First-principles data

crystal	space group	theory	result
W2La3N6	I4/mmm	r²SCAN	density of states at the Fermi level 0.36 per eV per atom
Rb3PaSn2S6	C2/m	r²SCAN+rVV10 shifted to the HSE06 gap	long-wavelength limit of the optical refractive index n∞ 2.45; ε_inf 6.02; n(589 nm) 2.66; birefringence in the long-wavelength limit 0.309; birefringence (λ = 589 nm) 0.434; photon energy hν at the 1 per micron onset of direct absorption 2.62 eV